Simulation summary

RbLiMg2I6 (P-31m) by r²SCAN+rVV10 -> average volume per atom 39 Å³/atom
SbB4As3O16 (I-4), neutral missing O atom (VO), O-rich by r2SCAN meta-GGA -> formation enthalpy 2.0 eV
Rb3La2AuS4 (P2/m) by r2SCAN meta-GGA -> average volume per atom 33 Å³/atom
W2NiRu (Cmcm), neutral missing Ni atom (VNi), Ni-rich by r2SCAN meta-GGA -> formation enthalpy 2.8 eV
Cu6Mg3Zn4Al4Se16 (P1) by r2SCAN meta-GGA -> bulk modulus B_0 64 GPa
Sc2TaC2 (P-3m1), (01-12) surface by r2SCAN meta-GGA -> work function Φ 3.2 eV
Sc2GaTe (I41/amd), (001) face by the study of adsorption in HSE06 (starting from r²SCAN's structures) -> energy of oxygen adsorption with the Heyd–Scuseria–Ernzerhof (HSE06) functional 0.56 eV
LiZn2BS4 (Pnma) by HSE06 hybrid DFT -> average volume per atom 18 Å³/atom
B-V2O5 (C2/c), element: O by r²SCAN+U -> O vacancy formation energy E_vac at the surface 1.65 eV
calcite-type BaCO3, (10-14) face by r²SCAN+rVV10 -> VBM depth below vacuum 4.8 eV
Cr12Ge6O27Cl4F2 (C2) by r²SCAN+U+rVV10 -> G 24 GPa, modulus of elasticity 58 GPa
Ta2Ru4SnGe (P4/mmm) by r2SCAN meta-GGA -> total magnetic moment per atom 0.0 μB/atom
CdZn(NH2)F3 (Pmn21), (100) face by r2SCAN meta-GGA -> surface energy σ 0.3 J m⁻²
WIr4Bi (I4/mmm) by r2SCAN meta-GGA -> calculated E_gap 0.0 eV
PbSm2ZrO7 (Imma), (301) surface by r2SCAN meta-GGA (remark: may be polar) -> surface energy σ 1.2 J m⁻²
Li5Tl4Ag4Zn2In5S20 (I-4) by r²SCAN+rVV10 -> total magnetic moment per atom 0.0 μB/atom